GGA-PBEsol run on Ni monomer at a close-packed step on Ta(110) finished: distance to the closest Ta atom at the foot of the step = 2.36 Å, Bader charge at the foot of the step = -0.68 e, absolute Hirshfeld spin moment at the foot of the step = 0.00 μB